First-principles data

- substrate-free ZrO2 film 6 cation layers thick, cut parallel to the (011) plane of the monoclinic P21/c crystal, adsorbate-free: r²SCAN+rVV10 (remark: not checked against measurements) in-plane surface stress τ in the direction of the 5.13 Å cell vector (positive in tension) -1.45 N/m, surface stress component perpendicular to the 5.13 Å axis (positive in tension) 1.96 N/m, absolute off-diagonal component of the surface stress tensor, with one axis along the 5.13 Å cell edge 0.26 N/m